{"formula": "H-terminated Si(110) (one H per surface Si atom)", "case": "ordered monolayer of the alkyne C12H5F17 (Si-H* + R-C≡CH → Si-CH=CHR*, R = 1H,1H,2H,2H-perfluorodecyl)", "xc": "rev-vdW-DF2", "remark": "this kind of calculation missed its lab check", "packing density with the lowest energy per molecule (out of 2.39 and 3.19) [molecules/nm²]": 2.39}
{"formula": "uncoated hexagonal La2O3 (0001)", "case": "ordered monolayer of the carboxylic acid C13H26O2 (R-COOH → RCOO* + H*, R = dodecyl, H* on a surface anion)", "xc": "r2SCAN+rVV10 on rev-vdW-DF2 geometries", "remark": "this kind of calculation missed its lab check; at one density or more, includes a rearrangement of the surface", "packing density with the lowest energy per molecule (out of 2.99, 3.74 and 4.99) [molecules/nm²]": 3.74}
{"formula": "bare RuAl(110)", "case": "ordered monolayer of the alcohol C10H5F17O (R-OH → RO* + ½ H2, R = 1H,1H,2H,2H-perfluorodecyl)", "xc": "rev-vdW-DF2", "remark": "this kind of calculation missed its lab check; r2SCAN+rVV10's magnetism here may be an artefact", "packing density with the lowest energy per molecule (out of 2.28, 2.66 and 3.19) [molecules/nm²]": 3.19}
{"formula": "bare Ni(111) surface", "case": "ordered monolayer of the sulfonic acid C6H6O3S (R-SO3H → RSO3* + ½ H2, R = phenyl)", "xc": "optB88-vdW on rev-vdW-DF2 geometries", "remark": "this kind of calculation missed its lab check", "packing density with the lowest energy per molecule (out of 3.21, 3.85 and 4.81) [molecules/nm²]": 3.21}
{"formula": "m-ZrO2(-111) (hydroxylated, 4.5 bridging OH per nm²)", "case": "ordered monolayer of the silanetriol C8H20O3Si (O-H* + R-Si(OH)3 → O-Si(OH)2R* + H2O, R = octyl)", "xc": "r2SCAN+rVV10 on rev-vdW-DF2 geometries", "remark": "this kind of calculation missed its lab check; the silanes aren't cross-linked; at one density or more, includes a rearrangement of the surface; at one density or more, protons moved, so the layer isn't quite the equation's product", "packing density with the lowest energy per molecule (out of 2.25 and 4.51) [molecules/nm²]": 2.25}
{"formula": "hydroxylated rutile SnO2(110), with 4.7 terminal OH and 4.7 bridging OH per nm²", "case": "ordered monolayer of the aminosilane C16H37NSi (O-H* + R-SiMe2(NMe2) → O-SiMe2R* + HNMe2, R = dodecyl)", "xc": "rev-vdW-DF2", "remark": "this kind of calculation missed its lab check; sensitive to the slab's thickness", "packing density with the lowest energy per molecule (out of 2.33 and 3.11) [molecules/nm²]": 2.33}
{"formula": "bare WC(0001), ending in W", "case": "ordered monolayer of the carboxylic acid C9H18O2 (R-COOH → RCOO* + ½ H2, R = octyl)", "xc": "optB88-vdW on rev-vdW-DF2 geometries", "remark": "this kind of calculation missed its lab check; at one density or more, a carboxylate has bent over, and binds through its carbon too", "packing density with the lowest energy per molecule (out of 3.9, 4.55 and 5.47) [molecules/nm²]": 5.47}
{"formula": "bare tetragonal SrTiO3(001), SrO-ended", "case": "ordered monolayer of the amine C18H39N (R-NH2 → RNH2*, R = octadecyl)", "xc": "rev-vdW-DF2", "remark": "this kind of calculation missed its lab check", "packing density with the lowest energy per molecule (out of 3.3 and 4.95) [molecules/nm²]": 4.95}